Simulation summary

1. amorphous InGaZnO4 of low density (4.75 g/cm³), O atom (neighbours Ga at 1.87 Å (which has 4 O), In at 2.09 Å (6 O), In at 2.12 Å (5 O)), defect-free, quenched sample 5, 1 eV broadening, energy scale calibrated to ZnO's measured peak: r2SCAN with half a core hole (remark: not checked against measurements; a learned potential made the glass) O K-edge XAS peak cross-section (1st of 4 peaks) 0.89 Mb, O K-edge absorption cross section at the 2nd of 4 peaks 0.80 Mb, O K-edge XAS peak height (absolute cross section, 3rd of 4 peaks) 1.12 Mb, O K-edge NEXAFS peak height (absolute cross section, 4th of 4 peaks) 0.38 Mb